Computed values

Compound & Space group & System & Functional & Remark & Result \\
\hline
Rh$_{4}$BiP$_{3}$S$_{4}$ & R3 & P1 order with 50% unlike pairs & HSE06 & - & energy relative to the R3 order -0.174 meV/atom \\
NaScSe2 & P3m1 & on the lattice of CuScSe2 & HSE06 & doubtful & mean electron effective mass 0.92 m_e \\